monoclinic Hf0.5Zr0.5O2, space group P21/c, with Al on 6.25% and W on 3.12% of cation sites (zero stress, one Zr15Hf14Al2WO64 special quasirandom structure (SQS)) was studied in GGA-PBEsol, where its average low-frequency dielectric constant at constant strain equals 19.9, its smallest principal static relative permittivity, strain-clamped equals 16.4, its second-largest principal static permittivity at constant strain equals 20.6 and its maximum principal static dielectric constant, strain-clamped equals 22.6.
tin-doped HfO2, monoclinic P21/c polymorph, 3.12% cation-site doping (zero stress, one Hf31SnO64 special quasirandom structure (SQS)) was studied in r2SCAN+rVV10, where its average low-frequency dielectric constant at constant strain equals 17.2, its smallest principal static relative permittivity, strain-clamped equals 14.2, its second-largest principal static permittivity at constant strain equals 17.9 and its maximum principal static dielectric constant, strain-clamped equals 19.6.
a SrTiO3/SrSnO3 superlattice (perovskite structure, (001) orientation) (1 and 1 cation planes in turn, stress-free, space group P1, pseudocubic axes a ≤ b, single domain at 0 K and fixed strain) was studied in r2SCAN+rVV10 with PBEsol's Born charges and ε∞ (remark: this method missed its lab check; functionals disagree on how polar it is; the cell is polar, so this may be a frozen ferroelectric's response; its symmetry isn't settled; omits the quantum motion that keeps real SrTiO3 non-polar), where its mean static relative permittivity equals 70.1, its static dielectric constant along the stacking direction equals 26.8, its static dielectric constant along a equals 83.9, its b-axis static k value equals 99.5 and its static dielectric constant along c equals 26.8.
tetragonal (P42/nmc) Hf0.5Zr0.5O2 with Y on 12.5% of the cation sites and compensating vacancies on 3.12% of the O sites (stress-free, one quasi-random Hf14Zr14Y4O62 cell) was studied in r²SCAN (remark: the same calculation in r2SCAN+rVV10 missed its lab check; the tetragonal cell is distorted, and is tetragonal only on average), where its average low-frequency dielectric constant at constant strain equals 37.4, its smallest principal static relative permittivity, strain-clamped equals 24.7, its second-largest principal static permittivity at constant strain equals 37.0 and its maximum principal static dielectric constant, strain-clamped equals 50.4.
Within r²SCAN, Sc-doped tetragonal (P42/nmc) ZrO2 with Sc on 18.8% of cation sites and compensating vacancies on 4.69% of O sites (zero stress, one Zr26Sc6O61 special quasirandom structure (SQS)) (remark: the same calculation in r2SCAN+rVV10 missed its lab check) is found to have an average low-frequency dielectric constant at constant strain of 30.8, a smallest principal static relative permittivity, strain-clamped of 24.3, a second-largest principal static permittivity at constant strain of 32.5 and a maximum principal static dielectric constant, strain-clamped of 35.7.
Within LDA, strontium-doped HfO2 in the polar Pca2_1 phase, Sr on 3.12% of cation sites with compensating V_O on 1.56% of O sites (film orientation (001), 0% biaxial strain, Hf31SrO63 simulation cell, one quasi-random structure) (remark: not checked against measurements) is found to have an average low-frequency dielectric constant at constant strain of 21.2, an out-of-plane static dielectric constant at fixed strain of 21.6, an average high-frequency dielectric constant ε∞ of 5.10, an εa at fixed strain (static, long axis) of 19.1, a static dielectric constant along b at fixed strain of 22.8 and an εc at fixed strain (static, polar axis) of 21.6.
polar orthorhombic (Pca21) Hf0.5Zr0.5O2 with Ti on 6.25% of the cation sites ((001) film at -3% biaxial strain, one quasi-random Hf15Zr15Ti2O64 cell) was studied in GGA-PBEsol (remark: not checked against measurements), where its average low-frequency dielectric constant at constant strain equals 23.4, its out-of-plane static dielectric constant at fixed strain equals 24.8, its average high-frequency dielectric constant ε∞ equals 5.50, its εa at fixed strain (static, long axis) equals 20.7, its static dielectric constant along b at fixed strain equals 24.8 and its εc at fixed strain (static, polar axis) equals 24.8.
Within HSE, iron-doped Hf0.5Zr0.5O2 in the polar Pca2_1 phase, Fe on 6.25% of cation sites with compensating V_O on 1.56% of O sites (zero stress, one Hf15Zr15Fe2O63 special quasirandom structure (SQS)) is found to have an average low-frequency dielectric constant at constant strain of 23.3, an εa at fixed strain (static, long axis) of 19.6, a static dielectric constant along b at fixed strain of 24.7 and an εc at fixed strain (static, polar axis) of 25.7.
Within r2SCAN+rVV10 with PBEsol's Born charges and ε∞, perovskite SrTiO3:Ba (1 Ba_Sr per 4 f.u.) ((111) film at 0% biaxial strain, space group Pm, pseudocubic axes a ≤ b ≤ c, single domain at 0 K and fixed strain) (remark: this method missed its lab check; for one orientation of the dopants; the cell is polar, so this may be a frozen ferroelectric's response; omits the quantum motion that keeps real SrTiO3 non-polar) is found to have a mean static relative permittivity of 200, a total (electronic + ionic) out-of-plane dielectric constant of 235, a static dielectric constant along a of 266, a b-axis static k value of 166 and a static dielectric constant along c of 166.
Within LDA, polar Pca2₁ ZrO2 with anion-site N at 3.12% and charge-compensating O vacancies at 1.56% of the O sites (Zr32O61N2 periodic cell, no epitaxial constraint, relaxed lattice) is found to have an average low-frequency dielectric constant at constant strain of 24.6, an εa at fixed strain (static, long axis) of 21.4, a static dielectric constant along b at fixed strain of 26.0 and an εc at fixed strain (static, polar axis) of 26.4.
polar orthorhombic (Pca21) Hf0.5Zr0.5O2 with Ca on 3.12% of the cation sites and compensating vacancies on 1.56% of the O sites ((001) film at +2% biaxial strain, one quasi-random Zr16Hf15CaO63 cell) was studied in r2SCAN+rVV10 (remark: not checked against measurements), where its average low-frequency dielectric constant at constant strain equals 25.4, its out-of-plane static dielectric constant at fixed strain equals 26.6, its average high-frequency dielectric constant ε∞ equals 4.83, its εa at fixed strain (static, long axis) equals 21.3, its static dielectric constant along b at fixed strain equals 28.2 and its εc at fixed strain (static, polar axis) equals 26.6.
Within LDA, vacancy-compensated Ga-doped Hf0.5Zr0.5O2 (monoclinic, P21/c) with 6.25% Ga on cation sites and 1.56% vacancies on O sites (epitaxial constraint: polar phase (001), biaxial strain -3%, orientation of lowest energy for this phase, 1 SQS, Hf15Zr15Ga2O63) (remark: not checked against measurements) is found to have an average low-frequency dielectric constant at constant strain of 17.6, a clamped out-of-plane static dielectric constant with the long axis normal to the film and the 2-fold axis in-plane of 15.3, an average high-frequency dielectric constant ε∞ of 5.14, a smallest principal static relative permittivity, strain-clamped of 15.0, a second-largest principal static permittivity at constant strain of 18.2 and a maximum principal static dielectric constant, strain-clamped of 19.6.
Within r2SCAN+rVV10, ZrO2 (polar orthorhombic, No. 29) doped with Y on 6.25% of cation sites and F on 3.12% of anion sites (zero stress, one Zr30Y2O62F2 special quasirandom structure (SQS)) is found to have an average low-frequency dielectric constant at constant strain of 24.4, an εa at fixed strain (static, long axis) of 20.8, a static dielectric constant along b at fixed strain of 25.9 and an εc at fixed strain (static, polar axis) of 26.3.
Within r2SCAN+rVV10, monoclinic (P21/c) ZrO2 with Mn on 6.25% of the cation sites and compensating vacancies on 3.12% of the O sites (stress-free, one quasi-random Zr30Mn2O62 cell) is found to have an average low-frequency dielectric constant at constant strain of 19.3, a smallest principal static relative permittivity, strain-clamped of 16.2, a second-largest principal static permittivity at constant strain of 20.2 and a maximum principal static dielectric constant, strain-clamped of 21.4.
Within HSE, Hf0.5Zr0.5O2 (polar orthorhombic, No. 29) doped with Gd on 6.25% of cation sites and F on 3.12% of anion sites (zero stress, one Hf15Zr15Gd2O62F2 special quasirandom structure (SQS)) is found to have an average low-frequency dielectric constant at constant strain of 22.5, an εa at fixed strain (static, long axis) of 19.5, a static dielectric constant along b at fixed strain of 24.0 and an εc at fixed strain (static, polar axis) of 24.1.
Within r2SCAN+rVV10, calcium-doped HfO2 in the polar Pca2_1 phase, Ca on 3.12% of cation sites with compensating V_O on 1.56% of O sites (film orientation (111), +3% biaxial strain, Hf31CaO63 simulation cell, one quasi-random structure) (remark: not checked against measurements) is found to have an average low-frequency dielectric constant at constant strain of 25.8, an out-of-plane static dielectric constant at fixed strain of 24.5, an average high-frequency dielectric constant ε∞ of 4.65, an εa at fixed strain (static, long axis) of 20.8, a static dielectric constant along b at fixed strain of 27.5 and an εc at fixed strain (static, polar axis) of 29.2.
Pca2_1 HfO2:(Al,Si) with 6.25% Al and 3.12% Si on the cation sublattice and 1.56% charge-compensating V_O on the O sublattice (zero stress, one Hf29Al2SiO63 special quasirandom structure (SQS)) was studied in LDA, where its average low-frequency dielectric constant at constant strain equals 26.1, its εa at fixed strain (static, long axis) equals 19.0, its static dielectric constant along b at fixed strain equals 25.3 and its εc at fixed strain (static, polar axis) equals 33.9.
Within LDA, tetragonal (P42/nmc) ZrO2 with Y on 6.25% of the cation sites and compensating vacancies on 1.56% of the O sites (clamped to the polar phase's (111) plane at +2% biaxial strain, in its own lowest orientation, one quasi-random Zr30Y2O63 cell) (remark: the same calculation in r2SCAN+rVV10 missed its lab check; functionals disagree widely) is found to have an average low-frequency dielectric constant at constant strain of 43.5, a static κ normal to the film at fixed strain, fourfold axis about 55° off the film normal of 27.0, a smallest principal static relative permittivity, strain-clamped of 21.3, a second-largest principal static permittivity at constant strain of 34.4 and a maximum principal static dielectric constant, strain-clamped of 74.8.
Within LDA, carbon-doped Hf0.5Zr0.5O2, monoclinic P21/c polymorph, 6.25% cation-site doping (zero stress, one Hf15Zr15C2O64 special quasirandom structure (SQS)) is found to have an average low-frequency dielectric constant at constant strain of 17.2, a smallest principal static relative permittivity, strain-clamped of 15.1, a second-largest principal static permittivity at constant strain of 17.9 and a maximum principal static dielectric constant, strain-clamped of 18.6.
Within r2SCAN+rVV10, tetragonal (P42/nmc) HfO2 with Al on 6.25% of the cation sites and F on 3.12% of the anion sites (stress-free, one quasi-random Hf30Al2O62F2 cell) (remark: this method missed its lab check; the cell is held, and may deform if free; functionals disagree widely) is found to have an average low-frequency dielectric constant at constant strain of 65.1, a smallest principal static relative permittivity, strain-clamped of 18.3, a second-largest principal static permittivity at constant strain of 70.2 and a maximum principal static dielectric constant, strain-clamped of 106.9.
Within r2SCAN+rVV10 with PBEsol's Born charges and ε∞, rutile TiO2 ((101) film at -1% biaxial strain, space group P21/c, the ideal rutile cell's axes, single domain at 0 K and fixed strain) (remark: this method missed its lab check; functionals disagree over twofold along one direction; undoped rutile TiO2 comes out much too soft) is found to have a mean static relative permittivity of 237, a total (electronic + ionic) out-of-plane dielectric constant of 325, a static dielectric constant along a of 210, a b-axis static k value of 193 and a static dielectric constant along c of 307.
Within GGA-PBEsol, monoclinic (P21/c) Hf0.5Zr0.5O2 with Gd on 12.5% of the cation sites, Ti on 6.25% of the cation sites and compensating vacancies on 3.12% of the O sites (stress-free, one quasi-random Hf13Zr13Gd4Ti2O62 cell) is found to have an average low-frequency dielectric constant at constant strain of 20.7, a smallest principal static relative permittivity, strain-clamped of 16.5, a second-largest principal static permittivity at constant strain of 21.1 and a maximum principal static dielectric constant, strain-clamped of 24.4.
polar orthorhombic (Pca21) Hf0.5Zr0.5O2 ((111) film at +2% biaxial strain, one quasi-random Hf16Zr16O64 cell) was studied in r²SCAN (remark: not checked against measurements), where its average low-frequency dielectric constant at constant strain equals 26.4, its out-of-plane static dielectric constant at fixed strain equals 24.7, its average high-frequency dielectric constant ε∞ equals 4.86, its εa at fixed strain (static, long axis) equals 21.6, its static dielectric constant along b at fixed strain equals 29.1 and its εc at fixed strain (static, polar axis) equals 28.5.
Within r2SCAN+rVV10, gadolinium-doped Hf0.5Zr0.5O2 in the polar Pca2_1 phase, Gd on 12.5% of cation sites with compensating V_O on 3.12% of O sites (film orientation (111), -2% biaxial strain, Hf14Zr14Gd4O62 simulation cell, one quasi-random structure) (remark: not checked against measurements) is found to have an average low-frequency dielectric constant at constant strain of 22.6, an out-of-plane static dielectric constant at fixed strain of 23.8, an average high-frequency dielectric constant ε∞ of 4.77, an εa at fixed strain (static, long axis) of 19.9, a static dielectric constant along b at fixed strain of 23.1 and an εc at fixed strain (static, polar axis) of 24.9.